First-principles data

[DFT (PBE)] K2NiZrO4 in F-43m: E_form = -1.71 eV per atom